{"compound": "zincite (zinc oxide)", "system": "arsenic-on-oxygen substitution (As_O), charge 0, spin 1/2, about Cs symmetry, nucleus: O with 4 Zn at 1.96 to 1.98 Å, 3.32 Å from the atom with the most spin, mean of 2 alike", "method": "HSE", "¹⁷O principal hyperfine coupling constant (smallest in magnitude) [MHz]": -8.11, "¹⁷O principal hyperfine coupling constant (middle by magnitude) [MHz]": -8.31, "¹⁷O principal hyperfine coupling constant (largest in magnitude) [MHz]": -22.4, "core contribution to the ¹⁷O Fermi contact term [MHz]": 3.78}
{"compound": "an O vacancy with added F near the interface of amorphous HfO2 on amorphous InGa3Zn2O8", "system": "0.7 Å into the amorphous InGa3Zn2O8 from interface 2", "method": "r²SCAN", "remark": "one site in one model; not checked against measurements", "E_bind of F (isolated-atom reference, positive = stable against loss of the atom), same charge +1 with and without the atom [eV]": 6.36}
{"compound": "bare W(110)", "system": "reaction MoCl5 → MoCl4* + Cl* at a full inhibitor layer of 2,2,6,6-tetramethyl-3,5-heptanedione (enol) (bound by Hthd → C11H19O2* + ½ H2; 1.3 per nm²), less one molecule per cell,, 1.48 nm² cell, gas at 10 Pa", "method": "transition-state theory on rev-vdW-DF2//r2SCAN+rVV10", "remark": "not checked against measurements; an unconfirmed saddle; other bonds change too; with estimated vibrations", "log10 k_r (reverse reaction, k_r in s⁻¹) at 400 °C": 6.7}
{"compound": "adsorbate-free Ge(001)-(2x1)", "system": "band of the Si-H stretch of SiH3 bonded to Si (the higher in wavenumber of 2 such; one mode per cell) at the reacting site after the step Si2H6(g) → Si2H5* + H* (at neighbouring atoms of two dimers in one row (bare Ge and bare Ge)), slab model with a cell area of 2.6 nm²", "method": "GGA-PBEsol", "remark": "not checked against measurements; the product may have lower forms", "absolute IR intensity A per cell (E-field perpendicular to the surface) [km/mol]": 5.8}
{"compound": "zincblende gallium phosphide", "space_group": "F-43m", "system": "tin-on-phosphorus substitution (Sn_P), -1 charge state, 1 × 10²⁰ defects per cm³, at 300 K within the relaxation time approximation, excluding scattering by free carriers", "method": "PBEsol (partly with r2SCAN force constants) + T-matrix and Boltzmann transport", "remark": "the same calculation in r2SCAN missed its lab check on dopants that give free carriers; the defect's scattering is probably a little low", "phonon frequency f_50 at 50% of the accumulated κ_ph [THz]": 1.3, "mean free path below which phonons carry 50% of the heat [nm]": 440}
{"compound": "HexSH adsorbed on bare Cu(111)", "system": "adsorbed as the whole molecule, 0.67 per square nanometre", "method": "r2SCAN+rVV10", "remark": "this method missed its lab check", "energy of adsorption, negative when adsorption is favorable [eV]": -1.41}
{"compound": "B-doped Mo(100) (one substitutional dopant, site 1.4 Å below the surface)", "method": "rev-vdW-DF2", "remark": "this method missed its lab check on pure metals; a whole plane shifted sideways, so it may depend on the slab's size", "B-on-Mo defect formation energy E_f (chemical potentials: gas-phase BH3 − 3/2 H2 for B, elemental solid for Mo) [eV]": -0.51, "ΔE_seg (this site minus the equivalent site at 4.6 Å depth) [eV]": -1.71}
{"compound": "rock-salt AlN co-doped with 16.7 at.% Zn and 16.7 at.% Ti (cation basis)", "system": "zero stress, one Al32Zn8Ti8N48 special quasirandom structure (SQS)", "method": "HSE06 on r2SCAN+rVV10 geometries", "remark": "not checked against measurements", "VBO vs. wurtzite phase, anion-site alignment [eV]": 0.22, "CBM relative to wurtzite CBM (aligned at the anions) [eV]": -0.31}
{"compound": "amorphous oxide with a metal composition of In:Ga:Zn = 2:1:2", "system": "O atom (neighbours Zn at 1.93 Å (which has 4 O), Zn at 1.98 Å (4 O), Zn at 2.00 Å (4 O), In at 2.11 Å (5 O); 2.29 Å from the defect) at an O vacancy (charge +2; the missing O was bonded to 1 Ga and 3 Zn; nearest metals Ga at 1.8 Å, Zn at 2.0 Å, Zn at 2.2 Å, Zn at 2.7 Å and In at 3.6 Å), 1 eV line broadening, absolute energy scale set by the measured peak of ZnO", "method": "LAK with a full core hole on r2SCAN geometries", "remark": "such values missed their lab check; a learned potential made the glass", "E_onset (O K-edge, σ = 0.25 Mb) [eV]": 531.88, "absorption-weighted mean photon energy ⟨E⟩ at the O K edge from 528 to 548 eV [eV]": 538.31, "oxygen K-edge absorption peak energy (1st of 2 peaks) [eV]": 533.7, "photon energy of O K-edge absorption peak 2 of 2 [eV]": 537.0}
{"compound": "pair of neutral Mg and La atoms in vacuum", "system": "pair potential normalized to the Coulomb repulsion of the bare nuclei, lowest electronic state obtained", "method": "scalar-relativistic r2SCAN", "remark": "not checked against measurements", "screening function φ(0.6 Å)": 0.0443, "screening function φ(0.7 Å)": 0.0313, "screening function φ(0.8 Å)": 0.0220}
{"compound": "a free-standing (110) film of 8 cation layers cut from monoclinic (P21/c) HfO2", "system": "at +1.5% biaxial strain, bare", "method": "HSE06 on r2SCAN+rVV10 geometries", "remark": "not checked against measurements; the k-mesh can miss a band edge", "ionisation energy (mean of both faces) [eV]": 6.82, "EA (average of both surfaces) [eV]": 1.63, "calculated band-gap energy (counting any surface states) [eV]": 5.19}
{"compound": "amorphous indium gallium oxide with an atomic In:Ga ratio of 1:2", "system": "metal with a share of the trapped electrons at an O vacancy (charge 0)", "method": "HSE06 ΔSCF on r2SCAN geometries", "remark": "not checked against measurements; a learned potential made the glass; some sites include a lasting rearrangement of the glass", "mean In 3d core-level binding-energy shift over 8 In sites (relative to the In mean in the defect-free film) [eV]": -0.38, "minimum In 3d core-level binding-energy shift over 8 In sites (relative to the In mean in the defect-free film) [eV]": -0.81, "In 3d core-level binding energy shift relative to the In average in the defect-free film (maximum over 8 sites where the atom is In) [eV]": -0.02, "1σ spread of the In 3d core-level binding-energy shift over 8 sites where that atom is In [eV]": 0.26, "site-averaged In 3d CLS in 3-fold oxygen coordination (3 sites, site BE minus mean In BE in the defect-free film) [eV]": -0.21, "site-averaged In 3d CLS in 4-fold oxygen coordination (4 sites, site BE minus mean In BE in the defect-free film) [eV]": -0.43}
{"compound": "lone Ir atom adsorbed on Ta(110) with both in-plane lattice constants expanded by 1.5%", "method": "GGA-PBEsol", "remark": "the same calculation in r2SCAN+rVV10 missed its lab check on metal adatoms", "adsorption energy relative to the free atom (negative = bound) [eV]": -9.018}
{"compound": "gaseous WOBr2", "system": "10 Pa in 100 Pa of N2", "method": "unimolecular rate theory on ωB97M(2)//PBE0-D3(BJ)", "remark": "the same calculation in ωB97M-V missed its lab check on main-group rates; a ground state's spin is unsure", "common logarithm of the upper bound to the total one-step unimolecular thermal decomposition rate in s⁻¹ at 100 °C": -40.5, "common logarithm of the upper bound to the total one-step unimolecular thermal decomposition rate in s⁻¹ at 200 °C": -29.3, "common logarithm of the upper bound to the total one-step unimolecular thermal decomposition rate in s⁻¹ at 300 °C": -22.1, "common logarithm of the upper bound to the total one-step unimolecular thermal decomposition rate in s⁻¹ at 400 °C": -17.1}
{"compound": "an antiparallel bilayer of HfS2 on ZrS2 in AbC AcB stacking", "system": "sites lettered from the bottom, anions in capitals, strained to a common lattice", "method": "r2SCAN+rVV10", "remark": "not checked against measurements", "valence-band maximum (VBM) at Γ vs. vacuum above the slab [eV]": -6.711, "fraction of the VBM probability density in layer 1 from the bottom [%]": 80, "fraction of the VBM probability density in layer 2 from the bottom [%]": 20, "E_C(M) − E_vac,top [eV]": -5.276, "CBM weight on layer 1 from the bottom [%]": 99, "CBM weight on layer 2 from the bottom [%]": 1}
{"compound": "the aqueous equilibrium [Ge(C3H3O4)(OH)3] + C3H4O4 ⇌ [Ge(C3H2O4)2(H2O)2] + H2O", "system": "ligand, in any protonation state: malonate", "method": "ωB97M-V/C-PCM//B3LYP-D4 with no outer waters", "remark": "not checked against measurements, and ωB97M-V/SMD's mean absolute error on binding constants is 8.1 log units", "decadic logarithm of K_eq at 25 °C": -5.3}
{"compound": "hydrolysis of the Si–N bond in the silicon nitride cluster model Si(NHSiH3)(NH2)2-NH2 by water in aqueous solution", "system": "in pure water, 3 extra waters treated explicitly, associative pathway other than the most favorable one found", "method": "LC-ωPBE-D3(BJ)/SMD//B3LYP-D4", "remark": "this method missed its lab check; ωB97M-V's Si-N barriers are far below those from measured etch rates", "ΔG‡ at 25 °C (maximum rise in G from the reactants or any prior minimum) [kJ/mol]": 75.4}
{"compound": "cyclo-C(CHCH3)CHCHCHCH adsorbed on the Ni/Si-terminated NiSi(111) surface", "method": "r2SCAN+rVV10//rev-vdW-DF2", "remark": "the same calculation in rev-vdW-DF2 missed its lab check", "E_ad (negative = bound) [eV]": -2.71, "energy of formation from CH4(g) and H2(g) [eV]": 6.63}
{"compound": "hcp Mg", "space_group": "P63/mmc", "system": "r2SCAN structure", "method": "HSE", "(ρ₀λ)_a, constant mean free path [×10⁻¹⁶ Ω m²]": 10.7, "c-axis ρ₀λ figure of merit in the constant-mean-free-path approximation [×10⁻¹⁶ Ω m²]": 9.33, "ρλ product (constant mean free path, from the direction-averaged conductivity) [×10⁻¹⁶ Ω m²]": 10.2}
{"compound": "Si(001)-(2×1) with all other surface sites capped by H", "system": "reaction SiHCl(g) → SiHCl* (addition to dangling bonds; the Si atom bridges the two sites) at the two atoms of one dimer (bare Ge and bare Ge), 2.36 nm² simulation cell", "method": "rev-vdW-DF2//r2SCAN+rVV10", "remark": "r2SCAN+rVV10 missed its lab check on barriers; a barrierless path may exist", "activation energy from the adsorbed state [eV]": 0.13, "transition-state energy relative to the separated reactants [eV]": -1.56}
{"compound": "Ga on free-standing graphene with a quadruple vacancy formed by removing one C and its three nearest neighbours", "method": "r2SCAN+rVV10", "remark": "not checked against measurements", "activation energy for penetration of the sheet from the site where it lands [eV]": 1.77}
{"compound": "an O vacancy holding two H in amorphous In-Zn oxide (In:Zn = 1:3)", "system": "mean over sites", "method": "HSE06 (relaxed in HSE06) + transition-state theory with r2SCAN prefactors", "remark": "a learned potential made the glass; not checked against measurements; in r2SCAN it would probably ionise first at some sites; a larger cell would probably lower r2SCAN's barrier at most sites", "log10 of the lowest-barrier reaction rate (per second) from two H on metals to H2 at 100 °C in charge state 0": -2.8, "log10 of the lowest-barrier reaction rate (per second) from two H on metals to H2 at 250 °C in charge state 0": 1.8, "log10 of the lowest-barrier reaction rate (per second) from two H on metals to H2 at 400 °C in charge state 0": 4.4}
{"compound": "adsorbed Mo(C6H6)2 on Si-terminated Mo3Si(110)", "method": "r2SCAN+rVV10//rev-vdW-DF2", "remark": "the same calculation in rev-vdW-DF2 missed its lab check", "E_ad (negative = bound) [eV]": -1.11, "E_f [reference phases: Mo(s), CH4(g), H2(g)] [eV]": 14.91}
{"compound": "low-density amorphous InGaZnO4 (5.53 g/cm³)", "system": "O atom (bonded to 2 In and 2 Zn; to 2 In and 1 Zn without the defect; 3.68 Å from the defect) at interstitial H (charge -1; as a hydroxyl; nearest metals Ga at 2.3 Å, Zn at 2.4 Å, Zn at 2.7 Å, Ga at 2.8 Å and In at 2.9 Å)", "method": "HSE06 on r2SCAN geometries", "remark": "such values missed their lab check; a learned potential made the glass; metals trap two of the electrons, and in HSE06 such forms are almost never as stable as charge +1", "¹⁷O quadrupole coupling C_Q (eQV_zz/h) [MHz]": 1.89}
{"compound": "pair of neutral Mg and Co atoms in vacuum", "system": "lowest state found, E(AB) − E(A) − E(B)", "method": "scalar-relativistic MP2", "remark": "not checked against measurements", "two-body interaction energy at 0.15 Å separation [eV]": 10957.3, "two-body interaction energy at 0.2 Å separation [eV]": 6249.5, "two-body interaction energy at 0.25 Å separation [eV]": 3967.8, "two-body interaction energy at 0.3 Å separation [eV]": 2644.4, "two-body interaction energy at 0.35 Å separation [eV]": 1776.0, "two-body interaction energy at 0.4 Å separation [eV]": 1228.1}
{"compound": "near-interface O vacancy in a-Al2O3/β-Ga2O3(-201)", "system": "1.1 Å into the amorphous Al2O3 from interface 1, total charge +2, reaction: H in the O vacancy + H on a nearby anion → the vacancy + H2", "method": "HISS", "remark": "one path at one site in one model; the reactants have a lower arrangement; not checked against measurements", "E_a,fwd [eV]": 0.51}
{"compound": "bare W(110) versus amorphous Si3N4 with 4.3 NH2 and 4.3 NH per nm²", "system": "initial uptake of HfI4 after the inhibitor acetic acid (100 Pa; a full layer wherever it stays), precursor at 10 Pa", "method": "transition-state theory on optB88-vdW//r2SCAN+rVV10 (no better than guessing on published processes)", "remark": "r2SCAN+rVV10 missed its lab check on sticking probabilities; first steps on ideal surfaces, not a film's selectivity; one patch of a glass that a learned potential made; the limits are for a further step that takes 1 s or no time; the slab has a lower form; this approach missed its lab check on selectivity; uptake on Si3N4 may be too low; uptake on W(110) may be too low", "lower limit of the common logarithm of the W(110)-to-Si3N4 uptake-rate ratio at 150 °C": -52.8, "upper bound of log_10(r_W(110)/r_Si3N4), r = uptake rate, at 150 °C": -42.7}
{"compound": "wurtzite AlN (10-10) slab model (space group P63mc, 6 cation layers, no substrate)", "system": "in-plane cell optimized, areas taken as A_0 (as cut), no surface passivation", "method": "one-shot HSE06 on r2SCAN+rVV10 orbitals and geometries", "remark": "not checked against measurements; the k-mesh can miss a band edge", "electron affinity measured from the bulk E_C to the mean of the two surface vacuum levels [eV]": 1.24}
{"compound": "wurtzite Al0.67Sc0.33N with 12.5% Be on the cation sublattice compensated by V_N on 4.17% of N sites", "system": "zero stress, one Al26Sc16Be6N46 special quasirandom structure (SQS), single-domain", "method": "HSE", "remark": "the same calculation in r2SCAN+rVV10 missed its lab check", "d33 [pm/V]": 30.3, "d31 [pm/V]": -10.1, "d15 [pm/V]": -1.5, "d33,f (clamped film, along c) [pm/V]": 16.28}
{"compound": "dissociation of adsorbed CH2CHCH into CHCHCH* and H* on Si-terminated NiSi2(111)", "method": "rev-vdW-DF2", "d(C–H) at the transition state for the bond being cleaved [Å]": 1.72, "rigid-slab imaginary frequency at the first-order saddle point, given as a positive number [cm⁻¹]": 593, "net Bader charge of the adsorbate at the transition state [e]": -1.75, "ZPE correction to E_a,fwd [eV]": -0.17}
{"compound": "pair of neutral In and Hf atoms in vacuum", "system": "lowest-energy spin-unrestricted solution found", "method": "scalar-relativistic r2SCAN", "⟨S²⟩ at 0.4 Å": 3.76, "⟨S²⟩ at 0.45 Å": 3.76, "⟨S²⟩ at 0.5 Å": 3.76, "⟨S²⟩ at 0.6 Å": 3.79, "⟨S²⟩ at 0.7 Å": 3.77, "⟨S²⟩ at 0.8 Å": 3.83}
{"compound": "α-cristobalite SiO2(101) surface with 4.9 single silanol groups per nm²", "system": "C atom (in CH3AlCl; bonded to 3 H and Al) of the adsorbed product of the step O-H* + AlMe2Cl → O-AlMeCl* + CH4, adsorption density 0.61 nm⁻²", "method": "HSE06 ΔSCF on r2SCAN+rVV10 geometries", "remark": "its lab check passed, but had no case like this; the product may have lower forms", "C 1s XPS binding energy referred to the vacuum level of the surface before adsorption and calibrated to a single measured peak [eV]": 289.31}